Calculated properties

- Al1 Ga3 N1 P3 [P3m1], neutral point defect Ga_i, 32-atom supercell: PBEsol0 calculated HOMO-LUMO energy gap ΔE_HL 0.000 eV
- Cu4 Hf1 Y1 [P4/mmm]: SG4 (remark: doubtful: it includes the strain energy of another functional's geometry) E_form -0.13 eV atom⁻¹
- Ga1 Rh1 Ti1 V1(110) surface [F-43m], t_film = 6.5 Å: r2SCAN meta-GGA ⟨d_NN⟩ 2.573 Å, slab thickness between the outermost nuclei 4.536 Å, separation of the closest pair of atoms 2.487 Å
- Ru2RhAl3 [P-3m1], neutral Al vacancy (next to 2 Rh and 6 Ru), 36-atom cell, from the pure elements: r²SCAN+D3(BJ)-ATM defect formation enthalpy ΔH_f 4.83 eV
- Mn1 Pd1 Si2 Y1 [I-4m2]: r2SCAN meta-GGA volume per atom 16.0 A^3/atom
- La2Ni4AlP3 [P-4m2], neutral Al-on-P antisite (4-fold site), 30-atom cell, from the pure elements: DFT-LDA (remark: doubtful: it includes the strain energy of another functional's geometry) defect formation enthalpy ΔH_f 0.49 eV
- Co2 Ni3 Pt1(010) surface [Amm2], t_film = 3.9 Å: optPBE-vdW E_vac − E_F 4.93 eV
- Mo1 N2 Zr1 [P-6m2], neutral point defect V_N (next to 2 Mo and 3 Zr), 32-atom cell, chemical potentials of the pure elements: MS-B86bl (remark: doubtful: it includes the strain energy of another functional's geometry) defect formation enthalpy ΔH_f 1.43 eV
- Ba1 O12 Sc2 Se4 [P-1]: AM05 calculated widest DOS gap near the Fermi level E_F 4.026 eV, calculated HOMO-LUMO energy gap ΔE_HL 4.026 eV
- ZrTi4Fe5 [P4/mmm]: MACE-MPA-0 (machine-learned potential) volume per atom 13.5 A^3/atom
- As4 Ca1 Rh6 [P-6m2], point defect Si_As (9-fold site), substitution level 1/12: MS0 (remark: doubtful: it includes the strain energy of another functional's geometry) substitution energy E_sub -0.99 eV
- ordered Mg2Si0.25Ge0.75 [Pm-3m], point defect Sb_Ge, substitution level 1/6: DFT (PBEsol) calculated HOMO-LUMO energy gap ΔE_HL 0.000 eV
- Co1 Ir1 Ti6 [I4/mmm]: PET-OMat-S (machine-learned potential) C44 77.83 GPa, ν_H 0.316, longitudinal sound speed in the polycrystalline material 5.461 km s⁻¹, transverse elastic wave velocity in the polycrystal 2.831 km s⁻¹, θ_D from the mean sound velocity 377.7 K
- Sb4 Se7 Sn1 [P-3m1], point defect Bi_Sn, substitution level 1/4: r2SCAN meta-GGA calculated HOMO-LUMO energy gap ΔE_HL 0.000 eV
- Ga2 In1 Te3 [Cm], nanosheet, 2L: rVV10 cleaving energy 0.36 J/m²
- Co4 Ta1 W1 [P6_3mc]: r2SCAN meta-GGA volume per atom 12.0 A^3/atom